- zinc telluride, Sc(Zn) defect: r2SCAN+rVV10 distance from the Sc atom to its nearest neighbour, Te (charge 0) 2.79 Å, displacement of the Sc atom from the lattice site (charge 0) 0.08 Å, distance from the Sc atom to its nearest neighbour, Zn (charge -1) 2.66 Å, displacement of the Sc atom from the lattice site (charge -1) 0.33 Å